Compound & Space group & Functional & Result \\
\hline
Nb5Ba6S17 & P1 & r2SCAN+rVV10 & mean Bader charge (Ba) 1.55 e; mean Bader charge (Nb) 1.88 e; mean Bader charge (S) -1.10 e \\
NiHfSb & F-43m & r2SCAN meta-GGA & mean Bader charge (Hf) 1.54 e; mean Bader charge (Ni) -0.88 e; mean Bader charge (Sb) -0.67 e \\
CsRbCa2As2 & P4mm & r2SCAN+rVV10 & mean Bader charge (Cs) 0.66 e; mean Bader charge (Rb) 0.74 e; mean Bader charge (Ca) 1.37 e; mean Bader charge (As) -2.07 e \\
Rh3Ge2 & P-3m1 & r2SCAN meta-GGA & mean Bader charge (Rh) -0.34 e; mean Bader charge (Ge) 0.52 e \\
V5TlS8 & Cm & r2SCAN meta-GGA & mean Bader charge (Tl) 0.71 e; mean Bader charge (V) 1.51 e; mean Bader charge (S) -1.03 e \\
Cd2Ba5Sb5F & Cmcm & r2SCAN+rVV10 & mean Bader charge (Ba) 1.34 e; mean Bader charge (Cd) 0.15 e; mean Bader charge (Sb) -1.22 e; mean Bader charge (F) -0.88 e \\
Sr3Mn2RuO9 & P-3m1 & r2SCAN+U & mean Bader charge (Sr) 1.63 e; mean Bader charge (Mn) 1.94 e; mean Bader charge (Ru) 2.09 e; mean Bader charge (O) -1.21 e \\
LaRhP2 & R-3m & r2SCAN meta-GGA & mean Bader charge (La) 1.57 e; mean Bader charge (Rh) -0.11 e; mean Bader charge (P) -0.73 e \\
EuAuGe & Imm2 & r2SCAN meta-GGA & mean Bader charge (Eu) 1.35 e; mean Bader charge (Au) -0.99 e; mean Bader charge (Ge) -0.36 e \\
CsRb2LaBr6 & P21/c & r2SCAN+rVV10 & mean Bader charge (Cs) 0.85 e; mean Bader charge (Rb) 0.86 e; mean Bader charge (La) 2.02 e; mean Bader charge (Br) -0.76 e \\
Nb2Ir2SnSi & Pm & r2SCAN meta-GGA & mean Bader charge (Nb) 1.46 e; mean Bader charge (Ir) -1.77 e; mean Bader charge (Sn) 0.32 e; mean Bader charge (Si) 0.30 e \\
Pt2NiFe & I4/mmm & r2SCAN meta-GGA & mean Bader charge (Fe) 0.91 e; mean Bader charge (Ni) 0.32 e; mean Bader charge (Pt) -0.62 e \\
In2PtPd6 & Fmmm & r2SCAN meta-GGA & mean Bader charge (Pd) -0.20 e; mean Bader charge (Pt) -0.54 e; mean Bader charge (In) 0.86 e \\
InPd3Mg2 & P-3m1 & r2SCAN meta-GGA & mean Bader charge (Mg) 1.59 e; mean Bader charge (Pd) -1.21 e; mean Bader charge (In) 0.44 e \\
tiemannite (HgSe) & - & r2SCAN+rVV10 & mean Bader charge (Hg) 0.43 e; mean Bader charge (Se) -0.43 e \\
Au2Ca2Sr & Cmc2_1 & r2SCAN meta-GGA & mean Bader charge (Sr) 1.32 e; mean Bader charge (Ca) 1.31 e; mean Bader charge (Au) -1.97 e \\
InScMgSe3 & Cmcm & r2SCAN+rVV10 & mean Bader charge (Mg) 1.64 e; mean Bader charge (Sc) 1.80 e; mean Bader charge (In) 0.65 e; mean Bader charge (Se) -1.36 e \\
CoZnON & P4/nmm & r2SCAN meta-GGA & mean Bader charge (Zn) 1.12 e; mean Bader charge (Co) 1.51 e; mean Bader charge (O) -1.17 e; mean Bader charge (N) -1.47 e \\
Ag2GeO3 & Cmc2_1 & r2SCAN meta-GGA & mean Bader charge (Ag) 0.62 e; mean Bader charge (Ge) 2.44 e; mean Bader charge (O) -1.23 e \\
AlIr4Mn3 & Pmmm & r2SCAN meta-GGA & mean Bader charge (Mn) 0.96 e; mean Bader charge (Ir) -1.28 e; mean Bader charge (Al) 2.24 e \\
Au8Ag2Sb & P4/mmm & r2SCAN meta-GGA & mean Bader charge (Ag) 0.30 e; mean Bader charge (Au) -0.15 e; mean Bader charge (Sb) 0.64 e \\
Fe3AsN & I4/mcm & r2SCAN meta-GGA & mean Bader charge (Fe) 0.80 e; mean Bader charge (As) -0.83 e; mean Bader charge (N) -1.58 e \\
Pt5FeTi4 & P4/mmm & r2SCAN meta-GGA & mean Bader charge (Ti) 1.52 e; mean Bader charge (Fe) 0.57 e; mean Bader charge (Pt) -1.33 e \\
OsFeBa2O6 & R-3m & r2SCAN+U & mean Bader charge (Ba) 1.62 e; mean Bader charge (Fe) 1.84 e; mean Bader charge (Os) 2.31 e; mean Bader charge (O) -1.23 e \\
C10H6Cu2N4 & C2/c & r2SCAN+rVV10 & mean Bader charge (Cu) 0.73 e; mean Bader charge (C) 0.26 e; mean Bader charge (N) -1.16 e; mean Bader charge (H) 0.10 e \\
AuY2Sb4 & P-4m2 & r2SCAN+rVV10 & mean Bader charge (Y) 1.70 e; mean Bader charge (Au) -1.04 e; mean Bader charge (Sb) -0.59 e \\
MoCdTeO6 & P-42_1m & r2SCAN+rVV10 & mean Bader charge (Cd) 1.40 e; mean Bader charge (Mo) 2.71 e; mean Bader charge (Te) 2.48 e; mean Bader charge (O) -1.10 e \\
UOCl2 & Pbam & r2SCAN+U & mean Bader charge (U) 2.58 e; mean Bader charge (O) -1.24 e; mean Bader charge (Cl) -0.67 e \\
Cu2Ni5La4 & P2/m & r2SCAN meta-GGA & mean Bader charge (La) 1.27 e; mean Bader charge (Ni) -0.76 e; mean Bader charge (Cu) -0.65 e \\
Sr4In3Si & Pmm2 & r2SCAN meta-GGA & mean Bader charge (Sr) 1.33 e; mean Bader charge (In) -1.22 e; mean Bader charge (Si) -1.65 e \\
Al2GaPt2NiHf3 & Amm2 & r2SCAN meta-GGA & mean Bader charge (Hf) 1.74 e; mean Bader charge (Ni) -2.47 e; mean Bader charge (Pt) -2.74 e; mean Bader charge (Ga) -0.19 e; mean Bader charge (Al) 1.46 e \\
CuNa2P4O12 & C2/c & r2SCAN+U & mean Bader charge (Na) 0.91 e; mean Bader charge (Cu) 1.36 e; mean Bader charge (P) 3.88 e; mean Bader charge (O) -1.56 e \\